DFT results

formula	case	functional	remark	specific resistance added to the clean boundary's [fΩ m²]	specific resistance [fΩ m²]	mean electron reflection probability [%]	Landauer conductance per area [×10¹⁵ S/m²]
S at the Σ = 9 (114)[1-10] symmetric tilt grain boundary in fcc Cu	substituted for Cu, areal solute concentration 3.69 atoms/nm²	PBEsol + Landauer transport	the same calculation in r2SCAN missed its lab check on pure metals' clean boundaries; a lower structure may exist; may not be converged	0.325	0.443	33.5	0.7555